HSE06 gives Hf2AlN MAX phase an atomic volume of 15.7 A^3/atom.
MACE-MPA-0 (machine-learned potential) predicts that Cs2K2TiTe4 [C222] has an atomic volume of 53.8 A^3/atom.
r2SCAN predicts that Al4GeO8 [C2/m, No. 12] has an atomic volume of 9.9 A^3/atom.
CHGNet 0.3.0 (machine-learned potential) gives Mn2CoGe [F-43m, No. 216] (+1.5% uniaxial deformation along [001]) an atomic volume of 11.9 A^3/atom.
LDA predicts that ordered Sn0.25Si0.125Ge0.625 [Cm, No. 8] has an atomic volume of 24.0 A^3/atom.
r2SCAN+SOC gives Y4Au3Cd [P4/mmm, No. 123] an atomic volume of 23.7 A^3/atom.
LDA gives NbWS3Se [P3m1] an atomic volume of 18.4 A^3/atom.
r2SCAN+SOC gives ordered CdS0.75Te0.25 [R3m, No. 160] an atomic volume of 27.6 A^3/atom.
r2SCAN-L gives potassium hydrosulfide (KHS) [I4/m, No. 87] an atomic volume of 20.0 A^3/atom.
GFN1-xTB (tight binding) gives B3N2As [I-4m2] (-1.2% uniaxial strain along [001]) an atomic volume of 8.2 A^3/atom.
PBEsol predicts that Ti2PdPtZn2In2 [P-4m2] has an atomic volume of 16.1 A^3/atom.
GFN1-xTB (tight binding) gives InGaAl4P6 [P3m1, No. 156] (under biaxial strain of -2% in the (0001) plane) an atomic volume of 21.7 A^3/atom.